First-principles data

HfSe₂ [R3̄m] by r2SCAN+D4 => electron DOS mass 1.50 mₑ, closest approach in energy of the next band to the lowest conduction band in the vicinity of the CBM 2.57 eV, m*e along the lightest axis 0.35 mₑ, maximum directional electron effective mass 1.01 mₑ, splitting between the lowest and next conduction bands at the conduction band minimum 2.83 eV, hole density-of-states effective mass 0.99 mₑ
inverse spinel Mg2SnO4 [Imma] by r2SCAN meta-GGA => electron DOS mass 0.33 mₑ, m*e along the lightest axis 0.32 mₑ, maximum directional electron effective mass 0.36 mₑ, splitting between the lowest and next conduction bands at the conduction band minimum 2.44 eV, hole density-of-states effective mass 16.23 mₑ, mh* along the lightest direction 1.08 mₑ
CsCuCl2 [Cmcm] by r2SCAN+rVV10 => electron DOS mass 0.40 mₑ, m*e along the lightest axis 0.31 mₑ, maximum directional electron effective mass 0.47 mₑ, splitting between the lowest and next conduction bands at the conduction band minimum 1.40 eV, hole density-of-states effective mass 5.12 mₑ, mh* along the lightest direction 2.00 mₑ
YPtI [R3̄m] by r2SCAN+rVV10 => electron DOS mass 4.19 mₑ, m*e along the lightest axis 0.72 mₑ, maximum directional electron effective mass 3.79 mₑ, splitting between the lowest and next conduction bands at the conduction band minimum 1.57 eV, hole density-of-states effective mass 8.19 mₑ, mh* along the lightest direction 1.19 mₑ
Tl₅S₂I [P4/mbm] by r2SCAN+rVV10 => electron DOS mass 0.26 mₑ, m*e along the lightest axis 0.14 mₑ, maximum directional electron effective mass 0.34 mₑ, splitting between the lowest and next conduction bands at the conduction band minimum 0.83 eV, hole density-of-states effective mass 0.57 mₑ, mh* along the lightest direction 0.26 mₑ
CaMnCdP₂ [P2₁/m] by r2SCAN+rVV10 => electron DOS mass 2.25 mₑ, m*e along the lightest axis 0.44 mₑ, maximum directional electron effective mass 2.55 mₑ, splitting between the lowest and next conduction bands at the conduction band minimum 0.02 eV, hole density-of-states effective mass 0.73 mₑ, mh* along the lightest direction 0.20 mₑ
MoO2Br2 [Cc] by r2SCAN+rVV10 => electron DOS mass 2.73 mₑ, m*e along the lightest axis 0.46 mₑ, splitting between the lowest and next conduction bands at the conduction band minimum 0.20 eV, hole density-of-states effective mass 4.61 mₑ, mh* along the lightest direction 0.73 mₑ, mh* along the heaviest direction 17.2 mₑ
Ba₂ThMn₂As₄ [R3̄m] by r2SCAN meta-GGA => electron DOS mass 2.04 mₑ, m*e along the lightest axis 0.46 mₑ, maximum directional electron effective mass 3.19 mₑ, splitting between the lowest and next conduction bands at the conduction band minimum 0.87 eV, hole density-of-states effective mass 1.47 mₑ, mh* along the lightest direction 0.47 mₑ
Cd₅Te₄Cl₂ [C2/c] by r2SCAN+rVV10 => electron DOS mass 0.13 mₑ, m*e along the lightest axis 0.13 mₑ, maximum directional electron effective mass 0.16 mₑ, splitting between the lowest and next conduction bands at the conduction band minimum 0.50 eV, hole density-of-states effective mass 2.27 mₑ, mh* along the lightest direction 0.55 mₑ
In₃P₂SI [Pmn2₁] by r2SCAN+rVV10 => electron DOS mass 0.17 mₑ, m*e along the lightest axis 0.14 mₑ, maximum directional electron effective mass 0.24 mₑ, splitting between the lowest and next conduction bands at the conduction band minimum 0.48 eV, hole density-of-states effective mass 1.69 mₑ, mh* along the lightest direction 0.35 mₑ
TlBa₂BiS₄ [Cm] by r2SCAN+rVV10 => electron DOS mass 0.41 mₑ, m*e along the lightest axis 0.22 mₑ, maximum directional electron effective mass 1.51 mₑ, splitting between the lowest and next conduction bands at the conduction band minimum 0.57 eV, hole density-of-states effective mass 0.33 mₑ, mh* along the lightest direction 0.30 mₑ
MnSiP2 [I-42d] by r2SCAN+rVV10 => electron DOS mass 1.35 mₑ, m*e along the lightest axis 1.03 mₑ, maximum directional electron effective mass 1.62 mₑ, splitting between the lowest and next conduction bands at the conduction band minimum 0.16 eV, hole density-of-states effective mass 4.03 mₑ, mh* along the lightest direction 1.41 mₑ
ZrIrBi [F-43m] by r2SCAN+D4 => electron DOS mass 0.10 mₑ, closest approach in energy of the next band to the lowest conduction band in the vicinity of the CBM 2.34 eV, m*e along the lightest axis 0.11 mₑ, maximum directional electron effective mass 0.11 mₑ, splitting between the lowest and next conduction bands at the conduction band minimum 2.50 eV, hole density-of-states effective mass 1.76 mₑ
BaCu₂O₂ [I4₁/amd] by r2SCAN meta-GGA => electron DOS mass 0.412 mₑ, m*e along the lightest axis 0.297 mₑ, maximum directional electron effective mass 0.839 mₑ, splitting between the lowest and next conduction bands at the conduction band minimum 0.75 eV, hole density-of-states effective mass 2.134 mₑ, mh* along the lightest direction 0.725 mₑ
InGa₂Se₃ [Cm] by r2SCAN+rVV10 => electron DOS mass 0.13 mₑ, m*e along the lightest axis 0.14 mₑ, maximum directional electron effective mass 0.14 mₑ, splitting between the lowest and next conduction bands at the conduction band minimum 0.84 eV, hole density-of-states effective mass 0.71 mₑ, mh* along the lightest direction 0.14 mₑ
PbSnS₂ [Pmc2₁] by r2SCAN+rVV10 => electron DOS mass 0.40 mₑ, m*e along the lightest axis 0.19 mₑ, maximum directional electron effective mass 0.43 mₑ, splitting between the lowest and next conduction bands at the conduction band minimum 0.98 eV, hole density-of-states effective mass 0.67 mₑ, mh* along the lightest direction 0.35 mₑ
PbInBr₃ [R3c] by r2SCAN meta-GGA => electron DOS mass 3.155 mₑ, m*e along the lightest axis 0.822 mₑ, maximum directional electron effective mass 1.259 mₑ, splitting between the lowest and next conduction bands at the conduction band minimum 0.13 eV, hole density-of-states effective mass 2.512 mₑ, mh* along the lightest direction 1.669 mₑ
AgCuI₂ [P4̄m2] by r2SCAN+D4 => electron DOS mass 0.20 mₑ, closest approach in energy of the next band to the lowest conduction band in the vicinity of the CBM 0.89 eV, m*e along the lightest axis 0.21 mₑ, maximum directional electron effective mass 0.22 mₑ, splitting between the lowest and next conduction bands at the conduction band minimum 1.30 eV, hole density-of-states effective mass 3.29 mₑ
SnGeS2 [Pmn21] by r2SCAN+rVV10 => electron DOS mass 0.65 mₑ, m*e along the lightest axis 0.30 mₑ, maximum directional electron effective mass 0.56 mₑ, splitting between the lowest and next conduction bands at the conduction band minimum 0.82 eV, hole density-of-states effective mass 0.93 mₑ, mh* along the lightest direction 0.30 mₑ
Zn₂SeCl₂ [I4̄m2] by r2SCAN+D4 => electron DOS mass 0.31 mₑ, closest approach in energy of the next band to the lowest conduction band in the vicinity of the CBM 0.39 eV, m*e along the lightest axis 0.23 mₑ, maximum directional electron effective mass 0.80 mₑ, splitting between the lowest and next conduction bands at the conduction band minimum 0.68 eV, hole density-of-states effective mass 3.02 mₑ
Ba₂Mg(BO₃)₂ [R3̄m] by r2SCAN meta-GGA => electron DOS mass 2.92 mₑ, m*e along the lightest axis 0.63 mₑ, maximum directional electron effective mass 1.42 mₑ, splitting between the lowest and next conduction bands at the conduction band minimum 0.23 eV, hole density-of-states effective mass 1.88 mₑ, mh* along the lightest direction 1.13 mₑ
SrCa₂CdO₄ [Cmmm] by r2SCAN meta-GGA => electron DOS mass 0.347 mₑ, m*e along the lightest axis 0.345 mₑ, maximum directional electron effective mass 0.359 mₑ, splitting between the lowest and next conduction bands at the conduction band minimum 1.16 eV, hole density-of-states effective mass 4.673 mₑ, mh* along the lightest direction 0.851 mₑ
TeO3 [R-3c] by r2SCAN meta-GGA => electron DOS mass 0.54 mₑ, m*e along the lightest axis 0.45 mₑ, maximum directional electron effective mass 0.63 mₑ, hole density-of-states effective mass 9.90 mₑ, mh* along the lightest direction 2.71 mₑ, mh* along the heaviest direction 4.04 mₑ
CsAgBr₂ [Cmcm] by r2SCAN+rVV10 => electron DOS mass 0.33 mₑ, m*e along the lightest axis 0.32 mₑ, maximum directional electron effective mass 0.36 mₑ, splitting between the lowest and next conduction bands at the conduction band minimum 0.97 eV, hole density-of-states effective mass 4.91 mₑ, mh* along the lightest direction 0.41 mₑ
CdZnP₂S₆ [C2] by r2SCAN+rVV10 => electron DOS mass 0.366 mₑ, m*e along the lightest axis 0.251 mₑ, maximum directional electron effective mass 0.831 mₑ, smallest vertical energy difference between the electron band and the next band near the CB edge 1.36 eV, hole density-of-states effective mass 2.215 mₑ, mh* along the lightest direction 0.679 mₑ
β-GaSe [P63/mmc] by r2SCAN meta-GGA => electron DOS mass 0.18 mₑ, m*e along the lightest axis 0.18 mₑ, maximum directional electron effective mass 0.18 mₑ, splitting between the lowest and next conduction bands at the conduction band minimum 0.93 eV, hole density-of-states effective mass 0.65 mₑ, mh* along the lightest direction 0.14 mₑ [experiment: electron mass 1.6 m_e (hexagonal, along c), hole mass 0.2 m_e (hexagonal, along c)]
Li₈PbO₆ [R3̄] by r2SCAN meta-GGA => electron DOS mass 0.75 mₑ, m*e along the lightest axis 0.69 mₑ, maximum directional electron effective mass 0.83 mₑ, splitting between the lowest and next conduction bands at the conduction band minimum 4.85 eV, hole density-of-states effective mass 10.04 mₑ, mh* along the lightest direction 1.98 mₑ
AlS [P3̄m1] by r2SCAN+rVV10 => electron DOS mass 1.34 mₑ, m*e along the lightest axis 0.54 mₑ, maximum directional electron effective mass 0.62 mₑ, splitting between the lowest and next conduction bands at the conduction band minimum 1.50 eV, hole density-of-states effective mass 3.39 mₑ, mh* along the lightest direction 0.28 mₑ
Ba₂AsI [R3̄m] by r2SCAN+rVV10 => electron DOS mass 1.081 mₑ, m*e along the lightest axis 0.44 mₑ, maximum directional electron effective mass 0.446 mₑ, splitting between the lowest and next conduction bands at the conduction band minimum 2.04 eV, hole density-of-states effective mass 8.422 mₑ, mh* along the lightest direction 3.094 mₑ
Cs3Ag2Pb2Cl9 [Cmce] by r2SCAN meta-GGA => electron DOS mass 0.60 mₑ, m*e along the lightest axis 0.40 mₑ, maximum directional electron effective mass 1.91 mₑ, splitting between the lowest and next conduction bands at the conduction band minimum 0.90 eV, hole density-of-states effective mass 0.74 mₑ, mh* along the lightest direction 0.37 mₑ
Zn₂Ge₂AsP₃ [Fmm2] by r2SCAN+D4 => electron DOS mass 0.19 mₑ, closest approach in energy of the next band to the lowest conduction band in the vicinity of the CBM 1.16 eV, m*e along the lightest axis 0.13 mₑ, maximum directional electron effective mass 0.20 mₑ, splitting between the lowest and next conduction bands at the conduction band minimum 1.28 eV, hole density-of-states effective mass 0.51 mₑ
CaSnN₂ [R3̄m] by r2SCAN meta-GGA => electron DOS mass 0.20 mₑ, m*e along the lightest axis 0.20 mₑ, maximum directional electron effective mass 0.22 mₑ, splitting between the lowest and next conduction bands at the conduction band minimum 2.34 eV, hole density-of-states effective mass 2.89 mₑ, mh* along the lightest direction 0.64 mₑ